According to vdW-DF3-opt2, a two-dimensional structure of HfZrNbS6 (#149) (1-layer) has a workfunction of 5.62 eV.
According to r2SCAN meta-GGA, the LiSrZnF6 (11-20) surface (#149) (slab thickness = 10.3 Å) has a workfunction of 8.88 eV.
At the HISS level, a sheet of NbMoS2Se2 (C2/m) (1 layer) (remark: doubtful) shows a workfunction of 6.01 eV.
According to MS-B86bl, Zr substituting for Nb in a sheet of NbTe3 (1 in 8) has a workfunction of 4.78 eV.
According to optPBE-vdW, the (11-20) surface of NiCu3Al3 (R3m) (6.7 Å film) has a workfunction of 4.61 eV.
According to HSE06 hybrid DFT, the ordered Hf0.4Zr0.6C (100) surface (#12) (slab thickness = 14.2 Å) has a workfunction of 3.59 eV.
At the PBEsol+SOC level, the (110) surface of CrMn2Si (Fm-3m) (3.9 Å film) (remark: doubtful) shows a workfunction of 4.78 eV.
According to HSE06 hybrid DFT, the HfPt7 (100) surface (#139) (slab thickness = 5.9 Å) has a workfunction of 5.20 eV.